Compound & Space group & System & Functional & Result \\
\hline
CuGeO$_{3}$ & P2$_{1}$/m, No. 11 & (001) facet & r²SCAN+U+rVV10 & ionization potential 7.29 eV \\
B25C6N25 & P1 & - & the study of doping limits (r²SCAN+rVV10, against HSE06's band edges) & p-type doping limit above the valence-band top -1.05 eV; n-type doping limit below the conduction-band bottom -0.64 eV; higher doping limit -0.64 eV \\
Pd$_{3}$Au$_{3}$Zn$_{2}$Al$_{4}$ & P$\bar{3}$m1, No. 164 & - & r²SCAN & net moment 0.00 μB per atom \\
Hf$_{2}$CN & R$\bar{3}$m, No. 166 & (10$\bar{1}$4) facet & the study of adsorption in HSE06 (starting from r²SCAN's structures) & adsorption energy of H by HSE06 0.22 eV; adsorption energy of N by HSE06 0.21 eV; adsorption energy of H less that of N by HSE06 0.01 eV \\
Na$_{3}$Ge$_{3}$TaSi$_{2}$O$_{14}$ & P321, No. 150 & - & r²SCAN & bulk modulus 64 GPa \\
LaCoSi$_{3}$ & C2/m, No. 12 & (31$\bar{4}$) facet, spin polarization neglected & r²SCAN & surface energy 1.22 J/m² \\
Y$_{3}$Al & Cmcm, No. 63 & - & r²SCAN & volume 29.2 Å³ per atom \\
BiHf$_{8}$Zr$_{7}$O$_{32}$ & Cm, No. 8 & - & r²SCAN & calculated band gap 1.84 eV \\